| crystal | space group | case | method | remark | energy of formation [eV/atom] |
|---|---|---|---|---|---|
| Al5Ni2Pt2Rh | P4/mmm | - | DFT (PBEsol) | - | -0.9 |
| TiHfSe2Te2 | Cm | sheet, 1 ML | DFT (PBEsol) | doubtful: it includes the strain energy of another functional's geometry | -1.0 |
| VHfS2Se2 | Cm | sheet, 1 ML | optPBE-vdW | doubtful: it includes the strain energy of another functional's geometry | -1.1 |
| Al3Ru6TaTi2 | P-3m1 | - | PET-OMat-S (machine-learned potential) | - | -0.7 |
| BaCaScTaO6 | F-43m | - | DFT (PBEsol) | - | -3.2 |
| PtBa2Si | Amm2 | - | DFT (PBEsol) | - | -0.7 |
| PdIrLa2 | Fm-3m | - | HSE06 hybrid DFT | doubtful: it includes the strain energy of another functional's geometry | -0.8 |
| ZnMg3C4N8 | R-3m | - | r2SCAN meta-GGA | - | -0.6 |